According to DFT-HSE06, tetragonal CSi7(100) surface in I-42m, tetragonal (12.9 Å thick) has an ionization potential (IP) of 4.99 eV. At the r2SCAN+D3(BJ) level, a two-dimensional crystal of tetragonal thorium nitride iodide in P4/nmm, tetragonal (layer number N = 1) shows an ionization potential (IP) of 6.18 eV.